Computed values

bare Ir(111), ordered monolayer of the phosphonic acid C12H27O3P (R-PO(OH)2 → RPO3* + H2, R = dodecyl), 4.49 molecules per nm², 2 per cell by rev-vdW-DF2 (remark: this kind of calculation missed its lab check; such tilts were far too large) → tail tilt ⟨θ⟩ from the surface normal 39.5 deg
clean rutile TiO2(110) slab, ordered monolayer of the alcohol C8H18O (R-OH → RO* + H*, R = octyl, H* on a surface anion), packing density 3.49 molecules/nm², 2 per supercell by rev-vdW-DF2 (remark: this kind of calculation missed its lab check; sensitive to the slab's thickness; such tilts were far too large; protons moved, so the layer isn't quite the equation's product) → tail tilt ⟨θ⟩ from the surface normal 55 deg